Calculations on the reaction O-Si(NCO)3* + NH3 → O-Si(NCO)2(NH2)* + HNCO (co-reactant's ligand exchange; following O-H* + Si(NCO)4 → O-Si(NCO)3* + HNCO; the grafted Si is bonded to one O of the surface) on (101) surface of α-cristobalite SiO<sub>2</sub> with 4.9 Q³ silanols per nm² (1.63 nm² cell) with r2SCAN+rVV10 (remark: the reference surface relaxed to a lower form) yield a position of the slab's highest filled level on the vacuum scale prior to the reaction step of -7.99 eV and an energy of the slab's lowest unoccupied state relative to the vacuum level before reaction of -1.39 eV.